First-principles data

P6_3mc InN with a substitutional Si_In concentration of 8.9×10²⁰ cm⁻³ (2.78% of In sites), periodically doped with neutral impurities, r2SCAN cell parameters from before doping, excluding SOC
functional: DFT (r2SCAN)
remark: not checked against measurements
E_F − E_C (rigid-band approximation, undoped host at the same electron concentration): 1.582 eV
density of states at the Fermi energy for a rigid-band model of the pristine host with equal electron density: 1.7e+21 per eV per cm³

AlH(CH₃)₂* → Al(CH₃)₂* + H* on Al-precovered Al/Ir-terminated IrAl(110) (3.9 Al/nm²), slab cell with a surface area of 1.02 nm²
functional: rev-vdW-DF2
remark: this method puts whole depositions too far uphill; it may split as it lands
reaction energy relative to isolated adsorbed species, without coadsorbate interactions: -0.88 eV

Mo(C₆H₆)(CO)₂ + CH₃CH₂I → Mo(C₂H₅)(C₆H₆)I(CO)₂ (gas phase, oxidative addition)
functional: transition-state theory with Eckart tunneling on PBE0-D3(BJ)//ωB97X-D3(BJ)
remark: the same calculation in ωB97M-V missed its lab check on rates; may be far slower at low pressure; backside and radical paths weren't searched
log10 k_HPL at 100 °C (k in cm³/molecule/s): -17.3
log10 k_HPL at 200 °C (k in cm³/molecule/s): -16.9
log10 k_HPL at 300 °C (k in cm³/molecule/s): -16.6
log10 k_HPL at 400 °C (k in cm³/molecule/s): -16.4

gas-phase ligand exchange Pt(CH3)3Cp + Al(CH3)3 → Pt(CH3)4 + Al(CH3)2Cp
functional: PBE0-D3(BJ)//ωB97X-D3(BJ)
remark: not checked against measurements; the saddle lies below the separated products
enthalpic barrier at 298 K from infinitely separated reactants along the singlet reaction path: 43.5 kJ/mol

2H-MoSe2 (P63/mmc) with O on 6.25% of the Se sites (2.0×10²¹ cm⁻³), bulk layered crystal, periodic array of neutral dopants, at the undoped r2SCAN+rVV10 lattice, no spin-orbit coupling
functional: TASK on r²SCAN+rVV10 geometries
remark: not checked against measurements
dopant-induced VB edge shift (host-core reference): 0.175 eV
Bloch character retained by the valence band edge: 81 %
O character of the VBM: 8.5 %
host-core-aligned shift of the conduction band minimum (CBM) with doping: 0.102 eV
remaining spectral weight at the bottom of the conduction band: 86 %
O contribution to the conduction band minimum: 1.1 %

missing Si atom close to the Si₃N₄/Si(111) heterointerface, 0.7 Å on the Si side of interface 1, site with 1 N and 3 Si bonded neighbours
functional: hybrid DFT (HSE06)
remark: one site in one model; a metastable level; a nearby site is lower; a lower state of another sort isn't counted; the defect moves or rebonds away from this site; includes a wider rearrangement of the stack; this method missed its lab check
thermodynamic charge-state transition energy (+2/0) from the top of the silicon valence band: 0.48 eV

wurtzite AlN (P63mc), Re on Al's site, charge +4
functional: DFT (r2SCAN)
remark: such values missed their lab check
initial-state N 1s core-level binding energy shift relative to the pristine crystal, averaged over 3 atoms at 1.8 Å from the defect center (lower value of 2 inequivalent site types at that distance): 4.57 eV
N 1s BE shift vs. defect-free bulk in the initial-state approximation (single atom 1.8 Å from the defect centre, higher-valued of 2 environments at this distance): 4.73 eV
N 1s initial-state CLS (binding-energy scale, perfect-crystal reference) of one atom at a distance of 3.0 Å from the defect centre: 2.20 eV

fluorinated (1̄11) facet of m-HfO₂ carrying 18.3 F per square nanometre, reaction Hf(OCH3)* + 3 F* → Hf vacancy + HfF3(OCH3)(g) at a top Hf atom (originally bonded to 6 F; already out on the surface, 6.3 Å from its lattice site), reconstructed surface, 1.31 nm² cell
functional: HSE06-D3(BJ)//r²SCAN+rVV10
remark: not checked against measurements; includes a rearrangement of the surface; the surface has many rebuilt forms, and lower ones may exist; the surface is metastable, as it has a lower form
ΔE_des of the etch product: 2.71 eV

H scission step BH₂OC(CH₃)(CHC(CH₃)(O))* → BHOC(CH₃)(CHC(CH₃)(O))* + H* on the (111) facet of Ir
functional: optB88-vdW//rev-vdW-DF2
remark: the same calculation in rev-vdW-DF2 missed its lab check; a lower, chelated state may have been missed; the barrier may be far too high, as the path may not begin at the reactant's lowest pose; an earlier saddle may be higher
activation energy from the adsorbed reactant: 0.29 eV

clean Si(001)-2×1, strained by +1.5% in its plane, reaction Sn (adatom) + Si (top layer) → Sn (top layer) + Si (adatom) (an adatom's exchange into the top layer), 2.44 nm² cell
functional: r²SCAN+rVV10
remark: not checked against measurements
Δ_rE: 0.16 eV

gas-phase dissociative ionization e⁻ + Mg(tBu)2 → Mg(tBu) + tBu⁺ + 2 e⁻
functional: r²SCAN-D4//ωB97X-D3(BJ)
remark: not checked against measurements
thermochemical onset at 0 K: 8.35 eV

monoclinic ZrO₂ (P2₁/c), complex of N incorporated on the O sublattice and Ta incorporated on the Zr sublattice, charge +1, spin 1/2, on the O site with 3 Zr at a mean 2.09 Å, about C1 symmetry, nucleus: Ta with 6 O at 1.93 to 2.20 Å and 1 N at 2.03 Å, part of the defect, 2.03 Å from the atom with the most spin
functional: hybrid DFT (HSE06)
remark: transition-metal guests' couplings missed their lab check; this charge is never the stable one; the PAW potential made test molecules' isotropic parts too large; the isotropic part lacks core polarization; in a test radical the isotropic part was over 25% off the all-electron value
¹⁸¹Ta isotropic hyperfine constant a: -72.3 MHz

Si(OEt)4 adsorbed on bare Cu(100), associative (non-dissociative) adsorption at 0.99 nm⁻²
functional: rev-vdW-DF2
remark: the same calculation in r2SCAN+rVV10 missed its lab check
binding energy to the surface (negative if bound): -1.10 eV

polar orthorhombic (Pca21) HfO₂ with S on 1.56% of the anion sites, zero stress, Hf₃₂O₆₃S supercell, homogeneous polarization switching via the tetragonal phase
functional: DFT-PBEsol
remark: the same calculation in r2SCAN+rVV10 missed its lab check; the tetragonal structure is no minimum here, so the path may pass by others; real films switch at far lower fields
E_c (intrinsic, max. path slope, forward): 16.7 MV/cm
E_c,int from the path's maximum slope, backward direction: 16.1 MV/cm

clean Pt(111), surface Pt atom (bonded to 9 Pt, and to F of the adsorbate; 0.1 Å above the adsorbate-free surface's top heavy atom; one of 2 alike) beside reacted F2 (split into 2 × F (on Pt)), at a coverage of 0.94/nm²
functional: PBEsol ΔSCF on r²SCAN+rVV10 geometries
remark: its lab check passed, but had no case like this; other products may be lower
Pt 4f7/2 BE (vs. E_F, one-point calibration to experiment): 71.44 eV
Pt 4f7/2 chemical shift referenced to the substrate's own Pt 4f7/2 line: 0.38 eV

SiHCl₃* dissociation to SiHCl₂* + Cl* over Si-precovered, Si-terminated tetragonal WSi₂(112) (14.5 adatoms/nm²), slab cell with a surface area of 1.24 nm²
functional: RPBE//rev-vdW-DF2
remark: not checked against measurements; an adsorbed state may be short-lived; the surface itself rearranges; the search may have missed a lower arrangement of the layer
reaction energy relative to isolated adsorbed species, without coadsorbate interactions: -1.21 eV

hydroxylated α-Al₂O₃(0001) slab bearing 15.3 bridging OH per square nanometer of surface, band of the O-H stretch of hydrogen-bonded OH bonded to two Al (the higher in wavenumber of 2 such; 2 modes per cell) at the reacting site after the step O-H* + MoOCl4 → O-MoOCl3* + HCl, 1.4 nm² per periodic cell
functional: r²SCAN+rVV10
remark: such values missed their lab check in r2SCAN+rVV10; the product may have lower forms
harmonic freq. (intensity-weighted avg.): 3723 1/cm
harmonic wavenumber ν̃ of the deuterated analogue (D instead of H): 2711 1/cm

rutile GeO2 (P42/mnm), Cu on Ge's site, charge +1, spin 2, about C2v symmetry, nucleus: O with 3 Ge at 1.86 to 1.93 Å, 4.45 Å from the atom with the most spin, mean of 4 alike
functional: DD-PBE0 on HSE06 geometries
isotropic hyperfine parameter a for ¹⁷O: -0.79 MHz
electron–nuclear dipolar coupling constant T for ¹⁷O (A∥ = A_iso + 2T): -1.37 MHz
electric quadrupole interaction constant eQV_zz/h of O-17: 7.62 MHz
net unpaired spin inside the atomic Voronoi polyhedron: 0.025 electrons

a Ga vacancy near the interface of pseudomorphic Al0.5Ga0.5N on GaN(0001), 3.5 Å into the Al0.5Ga0.5N from interface 2, the N face, (000-1), of GaN against Al0.5Ga0.5N, at a site bonded to 4 N
functional: hybrid DFT (HSE06)
remark: one site in one model; this method missed its lab check
Fermi-contact term A_iso for N-14, atom of highest spin density, q = -2: 32.0 MHz

polar orthorhombic (Pca21) HfO2 with Si on 3.12% of the cation sites and Sn on 3.12% of the cation sites, stress-free, one quasi-random Hf30SiSnO64 cell, uniform polarization reversal through the tetragonal structure
functional: r²SCAN+rVV10
remark: not checked against measurements; the tetragonal structure is distorted
ferroelectric switching barrier: 46.5 meV per formula unit
energy difference between the reversed and initial states at fixed dopant positions: 3.2 meV per formula unit
c-axis spontaneous polarization, half the polarization change on switching: 48.9 μC/cm²

perovskite SrZrO3 with 1 Y for Zr and 1 F for O in 8 formula units, lowest arrangement found, stress-free, space group P1
functional: DFT-PBEsol
remark: not checked against measurements
frequency of the lowest optical mode at Γ in the 40-atom cell without LO-TO splitting: 61 1/cm
frequency of the highest zone-center optical mode (40 atoms per cell, no LO/TO splitting): 764 1/cm

3C-SiC (F-43m), Co on Si's site, 3C polytype, charge -2, spin 3/2, about Td symmetry, nucleus: Co with 4 C at 2.02 Å, part of the defect and with the most spin
functional: DD-PBE0 on HSE06 geometries
remark: not checked against measurements
C_Q(⁵⁹Co): 0.00 MHz

zinc-blende BN, Cr incorporated on the B sublattice, charge -2, spin 5/2, about Td symmetry, nucleus: Cr with 4 N at 1.88 Å, part of the defect and with the most spin
functional: DD-PBE0 on HSE06 geometries
remark: not checked against measurements
nuclear quadrupole coupling e²qQ/h of ⁵³Cr: 0.00 MHz

SiHBr2 adsorbed on W(110)
functional: rev-vdW-DF2
remark: some starts fell apart, so it may be short-lived
shortest adsorbate-to-substrate Si–W bond distance: 2.45 Å
shortest adsorbate-to-substrate H–W bond distance: 1.86 Å
shortest adsorbate-to-substrate Br–W bond distance: 2.69 Å
longest Br-Si bond length in the adsorbate: 2.47 Å
Si–H bond length in the adsorbate: 1.68 Å